Calculations on an O atom (bonded to 1 In, 2 Ga and 1 Zn; 3.46 Å from the defect) at interstitial H (charge -1; as H on metal; nearest metals In at 1.7 Å, Ga at 2.9 Å, In at 2.9 Å, Ga at 3.4 Å and Ga at 3.5 Å) in low-density a-InGaZnO4 (ρ = 5.53 g/cm³) with HSE06 on r2SCAN geometries (remark: such values missed their lab check; a learned potential made the glass; usually not the lowest form at this charge; includes a lasting rearrangement of the glass) yield a ¹⁷O quadrupolar coupling constant C_Q of -2.34 MHz.